First-principles data

When C_i near the SiO2/4H-SiC(1-100) interface (0.6 Å into the amorphous SiO2 from interface 2, bonded to 1 C + 1 O at charge +2, bonded to 1 C + 2 Si at charge -2) is calculated with HSE06 (remark: one site in one model; this method missed its lab check), the transition level above valence band of 4H-SiC (+2/+1) is 0.39 eV, the transition level below conduction band of 4H-SiC (+2/+1) is 2.75 eV, the transition level above valence band of amorphous SiO2 (+2/+1) is 2.87 eV, the transition level below conduction band of amorphous SiO2 (+2/+1) is 4.60 eV, the transition level above valence band of 4H-SiC (+1/0) is 1.57 eV and the transition level below conduction band of 4H-SiC (+1/0) is 1.56 eV.